α-Al2O3 (R-3c), Ge on Al's site next to interstitial O, charge 0, spin 1/2, about C1 symmetry, nucleus: O with 4 Al at 1.82 to 1.99 Å, 2.16 Å from the atom with the most spin; HSE06 (remark: this charge is never the stable one); principal ¹⁷O hyperfine value (smallest in size) -22.0 MHz; principal ¹⁷O hyperfine value (middle in size) -22.1 MHz; principal ¹⁷O hyperfine value (largest in size) -45.8 MHz; core-polarization part of the isotropic ¹⁷O hyperfine coupling 5.91 MHz
amorphous phase of InGaZnO$_{4}$ (3 K/ps quench), O atom (bonded to 1 Ga and 2 Zn; to 1 Ga and 3 Zn without the defect; 2.53 Å from the defect) at an O vacancy (charge +2; the missing O was bonded to 1 Ga and 2 Zn; nearest metals Zn at 2.2 Å, Ga at 2.7 Å, Zn at 2.8 Å, Zn at 3.0 Å and Ga at 3.5 Å); r2SCAN (remark: such values missed their lab check; a learned potential made the glass; includes a lasting rearrangement of the glass); quadrupole coupling C_Q of ¹⁷O 5.46 MHz; field-gradient asymmetry η 0.58
near-interface Se vacancy with one extra H atom in the a-Al$_{2}$O$_{3}$/1L WSe$_{2}$ stack, 1.6 Å from interface 1, on the WSe$_{2}$ monolayer side; TASK (remark: one site in one model; shallow levels aren't counted; the passivant doesn't stay bonded at the defect; includes a wider rearrangement of the stack; the defect moves or rebonds away from this site; its depth differs with its charge); stable charge with the Fermi level at the VBM of monolayer WSe2 1 e; stable charge with the Fermi level at the CBM of monolayer WSe2 -1 e
Si$_{4}$O$_{5}$N$_{2}$ layer on the (001) surface of silicon, Si atom (bonded to 3 O at 1.64 to 1.66 Å and 1 Si at 2.48 Å; 1.3 Å from the defect's centre; 4.2 Å into the amorphous Si4O5N2 from the interface) at an O vacancy (charge 0; 4.2 Å into the amorphous Si4O5N2 from the interface) in a stack; HSE06 (remark: one small model of the interface); intrinsic-atomic-orbital (IAO) charge of Si (ground state) 1.39 e